Simulation summary

Calculations on F vacancy in TlIn5GaO9F3 in P1 with a hydrogen-like model (on r2SCAN+rVV10's band mass) (remark: a hydrogen-like estimate) yield a distance of the deepest V_F defect level from a band edge, calculated with DD-RSH-CAM of 0.01 eV and a DD-RSH-CAM donor transition level below the conduction band minimum of 0.01 eV.